harmonic transition-state theory on RPBE//rev-vdW-DF2 predicts that the reaction Rh(cyclo[C(CH2)CHCHCHCH])(chd)* → Rh(chd)* + cyclo[C(CH2)CHCHCHCH]* on Rh(111) (chd: 1,3-cyclohexadiene) (remark: no saddle, as the path falls straight to the products) has a log10 k_fwd (s⁻¹) at 200 °C of 11.0, a log10 k_fwd (s⁻¹) at 300 °C of 11.3, a log10 k_fwd (s⁻¹) at 400 °C of 11.6 and a log10(k_rev/s⁻¹) at 300 °C, per site at unit coverages of 3.1.

harmonic transition-state theory on optB88-vdW//rev-vdW-DF2 predicts that cleavage of hydrogen from surface-bound CH3NH, with CH2NH and H both staying adsorbed, on tetragonal WSi2(112) terminated by silicon (remark: the same calculation in rev-vdW-DF2 missed its lab check on barriers) has a log10 k_fwd (s⁻¹) at 200 °C of -0.3, a log10 k_fwd (s⁻¹) at 300 °C of 1.8, a log10 k_fwd (s⁻¹) at 400 °C of 3.3 and a log10(k_rev/s⁻¹) at 300 °C, per site at unit coverages of 4.3.

harmonic transition-state theory on RPBE//rev-vdW-DF2 gives CH3C(CH)O* → CH3CCH* + O* on the Si-terminated CoSi2(111) surface a log10 k_fwd (s⁻¹) at 200 °C of -3.1, a log10 k_fwd (s⁻¹) at 300 °C of -0.4, a log10 k_fwd (s⁻¹) at 400 °C of 1.5 and a log10(k_rev/s⁻¹) at 300 °C, per site at unit coverages of 2.6.

harmonic transition-state theory on optB88-vdW//rev-vdW-DF2 predicts that NHNH_ad → 2 NH_ad on Ru(10-11) (remark: the same calculation in rev-vdW-DF2 missed its lab check on barriers) has a log10 k_fwd (s⁻¹) at 200 °C of 8.1, a log10 k_fwd (s⁻¹) at 300 °C of 9.0, a log10 k_fwd (s⁻¹) at 400 °C of 9.7, a log10(k_rev/s⁻¹) at 300 °C, per site at unit coverages of -7.2 and a log10 of the reaction probability per incident gas molecule at 300 °C of 0.0.

harmonic transition-state theory on rev-vdW-DF2 predicts that the reaction AlH(N(CH3)2)2* → AlH(N(CH3)2)* + N(CH3)2* on Al-terminated γ-TiAl(110) (remark: this method missed its lab check on barriers) has a log10 k_fwd (s⁻¹) at 200 °C of 3.8, a log10 k_fwd (s⁻¹) at 300 °C of 5.6, a log10 k_fwd (s⁻¹) at 400 °C of 6.8, a log10(k_rev/s⁻¹) at 300 °C, per site at unit coverages of 7.4 and a log10 of the reaction probability per incident gas molecule at 300 °C of 0.0.

harmonic transition-state theory on optB88-vdW//rev-vdW-DF2 predicts that Ti(NH2)Br3(ads) → Ti(NH2)Br2(ads) + Br(ads) on TiN(100) with mixed N/Ti termination (remark: the same calculation in rev-vdW-DF2 missed its lab check on barriers) has a log10 k_fwd (s⁻¹) at 200 °C of 3.6, a log10 k_fwd (s⁻¹) at 300 °C of 5.2, a log10 k_fwd (s⁻¹) at 400 °C of 6.4 and a log10(k_rev/s⁻¹) at 300 °C, per site at unit coverages of 11.4.

harmonic transition-state theory on r²SCAN+rVV10//rev-vdW-DF2 gives CH3C(C)C(a) → CH3CC(a) + C(a) on the iridium (111) surface (remark: the same calculation in rev-vdW-DF2 missed its lab check on barriers) a log10 k_fwd (s⁻¹) at 200 °C of 2.4, a log10 k_fwd (s⁻¹) at 300 °C of 4.4, a log10 k_fwd (s⁻¹) at 400 °C of 5.8 and a log10(k_rev/s⁻¹) at 300 °C, per site at unit coverages of 2.9.

harmonic transition-state theory on RPBE//rev-vdW-DF2 predicts that CH2CHCHC* → CHCHCHC* + H* on the Al-terminated Al3Ti(110) surface has a log10 k_fwd (s⁻¹) at 200 °C of 0.9, a log10 k_fwd (s⁻¹) at 300 °C of 3.1, a log10 k_fwd (s⁻¹) at 400 °C of 4.7 and a log10(k_rev/s⁻¹) at 300 °C, per site at unit coverages of 3.1.